1H-CaAlSi (space group P-6m2), (10-12) surface / r2SCAN meta-GGA / surface energy σ 1.0 J/m^2